{"formula": "LaRuCo2", "sg": "No. 160", "case": "(11-20) slab, t_film = 6.2 Å", "xc": "r²SCAN", "mean distance to the nearest neighbour [Å]": 2.444, "distance between the film's outermost nuclei [Å]": 4.569, "shortest distance between two atoms [Å]": 2.366}